DFT results

compound; system; method; remark; result
amorphous indium gallium zinc oxide with an atomic ratio of In:Ga:Zn = 3:2:1; Ga atom (bonded to 4 O at 1.84 to 1.88 Å), defect-free, melt-quenched sample 6; HSE06 on r2SCAN geometries; "such values missed their lab check; a learned potential made the glass; the sign means little, as η is near 1"; quadrupole interaction constant C_Q of the ⁷¹Ga nucleus -14.3 MHz
amorphous gallium-zinc oxide (5:1 Ga:Zn); "Ga atom (bonded to 5 O; 3.79 Å from the defect) at interstitial H (charge +1; as a hydroxyl; nearest metals Ga at 2.4 Å, Zn at 2.6 Å, Ga at 2.6 Å, Zn at 3.1 Å and Ga at 3.1 Å)"; LAK on r2SCAN geometries; "such values missed their lab check; a learned potential made the glass; includes a lasting rearrangement of the glass"; quadrupole interaction constant C_Q of the ⁷¹Ga nucleus 7.0 MHz
a-Ga2O3; "Ga atom (neighbours O at 1.81, 1.85, 1.91 and 1.92 Å; nearest metal Ga at 2.91 Å; 3.85 Å from the defect) at an O vacancy (charge +2; the missing O was bonded to 3 Ga; nearest metals Ga at 1.9 Å, Ga at 2.4 Å, Ga at 2.7 Å, Ga at 3.0 Å and Ga at 3.2 Å)"; LAK on r2SCAN geometries; "such values missed their lab check; a learned potential made the glass"; "quadrupole interaction constant C_Q of the ⁷¹Ga nucleus 26.8 MHz; η (EFG) 0.57"
amorphous indium-gallium oxide (1:2 In:Ga); "Ga atom (with a share of the trapped electrons; neighbours O at 1.89, 1.93 and 1.96 Å; nearest metal Ga at 2.63 Å; 1.49 Å from the defect) at an O vacancy (charge 0; the missing O was bonded to 3 Ga; nearest metals Ga at 1.5 Å, Ga at 1.5 Å, Ga at 2.4 Å, Ga at 3.0 Å and Ga at 3.0 Å)"; LAK on r2SCAN geometries; "such values missed their lab check; a learned potential made the glass"; "quadrupole interaction constant C_Q of the ⁷¹Ga nucleus 11.2 MHz; η (EFG) 0.25"
amorphous indium-gallium oxide (1:5 In:Ga); "Ga atom (bonded to 4 O; 2.90 Å from the defect) at interstitial H (charge -1; as a hydroxyl; nearest metals Ga at 2.5 Å, In at 2.7 Å, Ga at 2.7 Å, Ga at 2.9 Å and Ga at 2.9 Å)"; HSE06 on r2SCAN geometries; "such values missed their lab check; a learned potential made the glass; metals trap two of the electrons, and in HSE06 such forms are almost never as stable as charge +1"; quadrupole interaction constant C_Q of the ⁷¹Ga nucleus 16.1 MHz
amorphous gallium-zinc oxide (2:1 Ga:Zn); Ga atom (bonded to 4 O at 1.80 to 1.88 Å), defect-free, melt-quenched sample 8; r2SCAN; "such values missed their lab check; a learned potential made the glass"; "quadrupole interaction constant C_Q of the ⁷¹Ga nucleus -18.3 MHz; η (EFG) 0.24"